{"formula": "Ba3Fe2PtO9", "sg": "P63mc", "xc": "PBEsol+U", "highest longitudinal-optic (LO) polar mode frequency [cm^-1]": 693}
{"formula": "zinc-blende GaSb", "sg": "F-43m", "xc": "r²SCAN and r²SCAN+rVV10", "highest longitudinal-optic (LO) polar mode frequency [cm^-1]": 235, "observed": "zone-centre LO phonon = 240 cm⁻¹ (300 K)"}
{"formula": "MgFeSi₂O₆", "sg": "C2/c", "xc": "r²SCAN+U and HSE06", "highest longitudinal-optic (LO) polar mode frequency [cm^-1]": 1138}
{"formula": "HfGe₂O₆", "sg": "C2/c", "xc": "r²SCAN", "highest longitudinal-optic (LO) polar mode frequency [cm^-1]": 996}